DFT results

GaAl4P4As [Cm], neutral Ga self-interstitial (Ga_i), 30-atom cell, from the pure elements
functional: r2SCAN+D3(BJ)
remark: doubtful: it includes the strain energy of another functional's geometry
defect formation enthalpy ΔHf: 3.75 eV

NiTa2O6 [P42/mnm], Pb substituting for Ni, 1 in 4
functional: DFT (PBEsol)
remark: doubtful
calculated maximum gap around the Fermi energy: 0.491 eV

Ag4GaSn [C2/m], neutral Ag vacancy (next to 7 Ag, 1 Ga and 4 Sn), 24-atom cell
functional: BEEF-vdW
mean density of states in a window of roughly ±0.4 eV centred on EF: 0.293 states/eV per atom

Rh3Ni3Cu2Al8 [P4/mmm], neutral Rh-on-Al antisite (14-fold site), 32-atom cell
functional: HSEsol
mean density of states in a window of roughly ±0.4 eV centred on EF: 0.310 states/eV per atom

ZrNH [F-43m], (110) face, 3.5 Å film
functional: r2SCAN+SOC
conduction band minimum below the vacuum level: 2.27 eV

Ta6Mo2W3Co [Immm]
functional: HSE12
mean density of states in a window of roughly ±0.4 eV centred on EF: 0.444 states/eV per atom
energy relative to the composition-weighted average of Ta6Mo5Co and Ta6W5Co in their Immm forms: 13.62 meV atom⁻¹

In3GaSe4 [Pmm2], substitutional Sn on the Ga site (Sn_Ga), 1 in 4
functional: DFT (LDA)
remark: doubtful: it includes the strain energy of another functional's geometry
energy of substitution: 1.02 eV

Ti8C5 [R-3m]
functional: optB88-vdW
mean density of states in a window of roughly ±0.4 eV centred on EF: 0.535 states/eV per atom

Ru3Rh [Imm2], (100) surface, 8.1 Å film
functional: hybrid DFT (HSE06)
calculated E_gap: 0.00 eV

WMo3S2Se6 [Pmm2], substitutional vanadium on the Mo site (site 2 of 3), 1 in 6
functional: hybrid DFT (HSE06)
remark: doubtful: it includes the strain energy of another functional's geometry
energy of substitution: 0.12 eV

ZrRhAl5 [P4/mmm]
functional: WC
mean density of states in a window of roughly ±0.4 eV centred on EF: 0.328 states/eV per atom

SrCuBiS3 [P21/m], (001) surface, 8.4 Å film
functional: DFT (PBEsol)
ionization energy: 4.67 eV

zinc sulphide [Cm], substitutional Se on the Zn site (Se_Zn) (site 2 of 5), 1 in 15
functional: PBEsol+D3(BJ)
remark: doubtful: it includes the strain energy of another functional's geometry
energy of substitution: 3.45 eV

CdZnSi2P4 [I-4], substitutional Hg on the Cd site (Hg_Cd), 1 in 5
functional: DFT (LDA)
remark: doubtful: it includes the strain energy of another functional's geometry
energy of substitution: -0.09 eV

Sc3HfCu2 [P4mm], (110) face, 9.0 Å film
functional: DFT (r2SCAN)
total magnetic moment per atom: 0.19 μB per atom

chromium diphosphide [C2/m]
functional: MS1
mean density of states in a window of roughly ±0.2 eV centred on EF: 0.179 states/eV per atom

Co2Ge3O8 [C2/m]
functional: PET-OMat-S (machine-learned potential)
bulk elastic modulus: 145 GPa

In3Ga2Al3As8 [Cm], neutral As antisite on the Al site (As_Al) (site 2 of 3), 48-atom cell
functional: RS-DDH
calculated maximum gap around the Fermi energy: 0.921 eV
calculated HOMO-LUMO energy gap ΔEHL: 0.921 eV

HgIn2PbI3Cl [Cm]
functional: DFT (PBEsol)
hole conductivity effective mass (directional harmonic mean): 0.600 m_e
energy relative to the composition-weighted average of HgIn2PbCl4 and HgIn2PbI4 in their C2/m forms: -4.589 meV atom⁻¹

Na4CdHgSn2Se8 [P-42m]
functional: DFT (r2SCAN)
E_form: -0.80 eV atom⁻¹

Al2BAs3 [Imm2], neutral As vacancy (V_As) (next to 1 B), 30-atom cell, from the pure elements
functional: MACE-MPA-0 (machine-learned potential)
defect formation enthalpy ΔHf: 2.33 eV

BaSnBi2 [Cmcm]
functional: DFT (r2SCAN)
volume: 35.3 Å3/atom

IrCo2Al, (110) slab, about 7 Å thick
functional: DFT (LDA)
remark: doubtful
E_vac − EF: 4.90 eV

Mg4SnGeO8 [F-43m]
functional: DFT (r2SCAN)
bulk elastic modulus: 167 GPa

zirconium monogermanide [Pnma], substitutional Hf on the Zr site (Hf_Zr), 1 in 16
functional: AM05
remark: doubtful: it includes the strain energy of another functional's geometry
energy of substitution: 0.35 eV

Cs2InBr2Cl3 [Fmm2]
functional: DFT (r2SCAN)
density: 3.471 g cm⁻³
mean nearest-neighbour (NN) spacing: 2.793 Å
lattice parameter a: 10.97 Å
unit-cell parameter b: 11.15 Å
c: 10.11 Å
mean nearest-neighbour distance of Cl: 2.459 Å

Mg3Cd3Zn2S8 [P-4]
functional: r2SCAN+SOC
calculated maximum gap around the Fermi energy: 2.609 eV
calculated HOMO-LUMO energy gap ΔEHL: 2.609 eV

Hf2Ta2C3 [C2/m], (001) face, 5.3 Å film
functional: rev-vdW-DF2
E_vac − EF: 4.12 eV

SrBiAs [Cmcm]
functional: hybrid DFT (HSE06)
remark: doubtful
mean density of states in a window of roughly ±0.2 eV centred on EF: 0.295 states/eV per atom

RbCoF3 [P4/mmm], Fe substituting for Co, 1 in 6
functional: DFT (r2SCAN)
spin polarization ratio near the Fermi energy: -4.70 %
total spin moment ms of the cell: 1.332 Bohr magnetons
maximum local spin moment: 3.888 Bohr magnetons

Cs2TcF6 [P-3m1], neutral F interstitial, 27-atom cell
functional: DFT (r2SCAN)
mean density of states in a window of roughly ±0.4 eV centred on EF: 0.799 states/eV per atom

ZnHg2In3P3S3 [Cm]
functional: PET-MAD-S 1.6+D3(BJ) (machine-learned potential)
transverse acoustic velocity vT in polycrystalline form: 2.140 km s⁻¹
θD^el: 246.0 K